Computed values

[TM] PBiO5 (#15): CBM effective mass = 1.01 m₀
[SevenNet-0 (machine-learned potential)] V4Ta2C3 (#156) (remark: without LO-TO splitting): maximum zone-center phonon frequency (no LO-TO splitting) = 577 1/cm
[GGA-PBEsol] CsRb3Te2 (P-4m2): static dielectric constant ε_0 = 6
[HSE] CsO2Cl (C2/c): formation energy = -0.7 eV/atom
[PBEsol+D3] Cs3SbF6 (#146): V/N = 23 A^3/atom
[GGA-PBEsol] Al2CuPt3 (#123): theoretical band-gap energy = 0.0 eV
[r²SCAN] PdHfBa2O6 (#225): V/N = 14 A^3/atom
[r²SCAN] K2MgZnSTe2 (Cm), on the lattice of K2ZnCdSTe2: static dielectric constant ε_0 = 10